the reaction H3PO4 + InCl2(AsH2)(H2O) → P(O)(OH)2(OInCl2(H2O)) + AsH3 in aqueous solution (non-ionized species at 1 mol·L⁻¹ in pure water, solvent not modeled explicitly) was studied in ωB97M-V/SMD//B3LYP-D4 (remark: checked against only a few measurements), where its ΔG_rxn at 25 °C equals 10.5 kJ/mol and its Δ_rE (electronic) equals 6.5 kJ/mol. the aq. reaction producing Ga(OH)2(ONH2)(H2O) + H2O from H2O2 + Ga(OH)2(NH2)(H2O) (non-ionized species at 1 mol·L⁻¹ in pure water, solvent not modeled explicitly) was studied in ωB97M-V/SMD//B3LYP-D4 (remark: checked against only a few measurements), where its ΔG_rxn at 25 °C equals -76.0 kJ/mol and its Δ_rE (electronic) equals -96.3 kJ/mol. Within PBE0-D3(BJ)/SMD//B3LYP-D4, the aq. reaction producing GeF(OH)2(SiH3) + SiH4 from HF + Ge(OH)2(SiH3)2 (non-ionized species at 1 mol·L⁻¹ in pure water, solvent not modeled explicitly) (remark: checked against only a few measurements; the continuum hydrates HF too weakly) is found to have a ΔG_rxn at 25 °C of -56.6 kJ/mol. Within r2SCAN-D4/SMD//B3LYP-D4, the aq. reaction forming Si(OH)3(NH2) plus SiH3(NHSiH3) from NH3 plus Si(OH)3(N(SiH3)2) (non-ionized species at 1 mol·L⁻¹ in pure water, solvent not modeled explicitly) (remark: checked against only a few measurements) is found to have a ΔG_rxn at 25 °C of 4.2 kJ/mol. Within ωB97M-V/C-PCM//B3LYP-D4, the aq. reaction producing PH3 + InCl2(OH)(H2O) from H2O + InCl2(PH2)(H2O) (non-ionized species at 1 mol·L⁻¹ in pure water, solvent not modeled explicitly) (remark: checked against only a few measurements) is found to have a ΔG_rxn at 25 °C of 34.1 kJ/mol. the aq. reaction producing GeF2(SiH3)2 + H2 from HF + GeHF(SiH3)2 (non-ionized species at 1 mol·L⁻¹ in pure water, solvent not modeled explicitly) was studied in LC-ωPBE-D3(BJ)/SMD//B3LYP-D4 (remark: checked against only a few measurements; the continuum hydrates HF too weakly), where its ΔG_rxn at 25 °C equals -36.3 kJ/mol. the aq. reaction forming HfF(NH2)3 plus Hf(NH2)4 from HF plus Hf(NH2)3(NHHf(NH2)3) (non-ionized species at 1 mol·L⁻¹ in pure water, solvent not modeled explicitly) was studied in PBE0-D3(BJ)/SMD//B3LYP-D4 (remark: checked against only a few measurements; the continuum hydrates HF too weakly), where its ΔG_rxn at 25 °C equals -113.2 kJ/mol. the aqueous substitution reaction between H3PO4 and V(O)(OH)2(OV(O)(OH)2) yielding V(O)(OH)2(OP(O)(OH)2) and V(O)(OH)3 (non-ionized species at 1 mol·L⁻¹ in pure water, solvent not modeled explicitly) was studied in ωB97M-V/SMD//B3LYP-D4 (remark: checked against only a few measurements), where its ΔG_rxn at 25 °C equals 4.7 kJ/mol and its Δ_rE (electronic) equals 3.7 kJ/mol. the aqueous substitution reaction between CH3COOH and Ti(OH)3(NHTi(OH)3) yielding Ti(OH)3(OC(O)(CH3)) and Ti(OH)3(NH2) (non-ionized species at 1 mol·L⁻¹ in pure water, solvent not modeled explicitly) was studied in ωB97M-V/C-PCM//B3LYP-D4 (remark: checked against only a few measurements), where its ΔG_rxn at 25 °C equals -71.0 kJ/mol. the aqueous reaction CH3C(O)OOH + H14OSi9 (SMILES O[Si]12[SiH2][SiH]3[SiH2][SiH]([SiH2][SiH]1[SiH2]3)[SiH2]2) → CH3COOH + H14O2Si9 (SMILES O[Si]12O[SiH]3[SiH2][SiH]([SiH2][SiH]([SiH2]3)[SiH2]1)[SiH2]2) (non-ionized species at 1 mol·L⁻¹ in pure water, solvent not modeled explicitly) was studied in ωB97M-V/C-PCM//B3LYP-D4 (remark: checked against only a few measurements), where its ΔG_rxn at 25 °C equals -509.8 kJ/mol. Within DLPNO-CCSD(T)/CBS//B3LYP-D4 plus ωB97M-V/SMD solvation, the aqueous reaction H3PO4 + Zn(OH)(OIn(OH)2(H2O))(H2O)2 → Zn(OH)(OP(O)(OH)2)(H2O)2 + In(OH)3(H2O) (non-ionized species at 1 mol·L⁻¹ in pure water, solvent not modeled explicitly) (remark: checked against only a few measurements) is found to have a ΔG_rxn at 25 °C of -15.4 kJ/mol. Within PBE0-D3(BJ)/SMD//B3LYP-D4, the aq. reaction producing SiF2(SiH3)(OSiH3) + H2SO4 from SiF2(SiH3)2 + S(O)2(OH)(OOH) (non-ionized species at 1 mol·L⁻¹ in pure water, solvent not modeled explicitly) (remark: checked against only a few measurements) is found to have a ΔG_rxn at 25 °C of -545.6 kJ/mol. Within ωB97M-V/C-PCM//B3LYP-D4, the aq. reaction producing CH3COOH + SiH2(OH)(OSbH2) from CH3C(O)OOH + SiH2(OH)(SbH2) (non-ionized species at 1 mol·L⁻¹ in pure water, solvent not modeled explicitly) (remark: checked against only a few measurements) is found to have a ΔG_rxn at 25 °C of -416.6 kJ/mol. Within DLPNO-CCSD(T)/CBS//B3LYP-D4 plus ωB97M-V/SMD solvation, the aq. reaction producing CH3OH + Si(OH)4 from Si(OH)3(OCH3) + H2O (non-ionized species at 1 mol·L⁻¹ in pure water, solvent not modeled explicitly) (remark: checked against only a few measurements) is found to have a ΔG_rxn at 25 °C of -8.4 kJ/mol. the aq. reaction producing CH3COOH + Ge(OH)(GeH3)2(OGeH3) from CH3C(O)OOH + Ge(OH)(GeH3)3 (non-ionized species at 1 mol·L⁻¹ in pure water, solvent not modeled explicitly) was studied in LC-ωPBE-D3(BJ)/SMD//B3LYP-D4 (remark: checked against only a few measurements), where its ΔG_rxn at 25 °C equals -365.9 kJ/mol. Within ωB97M-V/C-PCM//B3LYP-D4, the aqueous reaction H2O2 + Zn(OH)(OIn(OH)2(H2O))(H2O)2 → Zn(OH)(OOH)(H2O)2 + In(OH)3(H2O) (undissociated molecules at 1 mol/L in pure water, no explicit solvent) (remark: checked against only a few measurements) is found to have a ΔG_rxn at 25 °C of 79.6 kJ/mol.